DFT results

Task: estimate the HSE06 hybrid DFT result for ordered CdSe0.75Te0.25 (space group P3m1).
Answer: calculated largest eigenvalue gap in the neighborhood of the Fermi level 0.822 eV and calculated HOMO-LUMO gap 0.822 eV

Task: estimate the HSE06 hybrid DFT result for a (100)-oriented surface of NbMo2Al8 (space group C2/m) (d_slab = 13.6 Å).
Answer: calculated band-gap energy 0.00 eV

Task: estimate the HSE06+D3 result for a two-dimensional structure of Sb2STe2 (space group Pm) (1 monolayer).
Answer: avg. NN distance rNN 2.727 Å, distance between the outermost atomic planes 7.535 Å, a-axis lattice constant 4.114 Å and lattice constant b 7.281 Å

Q: What does r2SCAN meta-GGA give for Ba3Zr2PbO9 (space group P-3m1)?
A: The volume per atom is 15.2 Å^3/atom.

Task: estimate the r2SCAN meta-GGA result for neutral antisite strontium on the lanthanum sublattice (SrLa) in SrLaCu2As2 (space group P-3m1) (calculated in a cell of 24 atoms).
Answer: mean density of states in a window of roughly ±0.4 eV centred on EF 0.313 states/eV per atom

Q: What does BEEF-vdW give for a (100)-oriented surface of LaNiSiN (space group P4/nmm) (d_slab = 9.5 Å)?
A: The mean density of states in a window of roughly ±0.2 eV centred on EF is 0.534 states/eV per atom.

Task: estimate the r2SCAN meta-GGA result for a (001)-oriented surface of cesium bromodiiodide (space group Pnma) (d_slab = 4.8 Å).
Answer: CBM depth below vacuum 3.82 eV

Task: estimate the HISS result for a (100)-oriented surface of V8N (space group P42/mnm) (d_slab = 17.2 Å).
Answer: calculated band-gap energy 0.00 eV

Q: What does DFT (PBEsol) give for Mo4C3 (space group R3m)?
A: The formation energy from the elements is -0.05 eV atom⁻¹.

Q: What does WC give for the (101) surface of Pd5Ni (space group P4/mmm) (5.3 Å film)?
A: The work function Φ is 4.95 eV.

Q: What does HSE06 hybrid DFT give for a neutral H interstitial in Y6ScGaN8 (space group R-3m) (48-atom cell, from the pure elements) (remark: doubtful: it includes the strain energy of another functional's geometry)?
A: The defect formation energy is 0.53 eV.

Q: What does r2SCAN meta-GGA give for NbN (space group P-62m)?
A: The mean density of states in a window of roughly ±0.4 eV centred on EF is 0.140 states/eV per atom.

Q: What does HISS give for oxygen replacing fluorine (OF) (site 2 of 6) in BaRh2F12 (space group P-1) (substituted fraction x = 1/24) (remark: doubtful)?
A: The calculated largest eigenvalue gap in the neighborhood of the Fermi level is 3.058 eV.

Task: estimate the HISS result for a (010)-oriented surface of TaNb2Mo3 (space group Cmm2) (d_slab = 11.4 Å) (remark: doubtful: it includes the strain energy of another functional's geometry).
Answer: E_surf 2.93 J/m2

Q: What does HSE06 hybrid DFT give for a (11-20)-oriented surface of SrMg2As2 (space group P-3m1) (d_slab = 13.2 Å)?
A: The avg. NN distance rNN is 2.738 Å, the vertical distance between the film's topmost and bottommost nuclei is 11.12 Å and the shortest interatomic distance is 2.605 Å.

Task: estimate the HSE06 hybrid DFT result for a neutral Y-on-Zn antisite in Y2AuZn (space group P4/mmm) (32-atom cell, from the pure elements) (remark: doubtful: it includes the strain energy of another functional's geometry).
Answer: defect formation energy 2.41 eV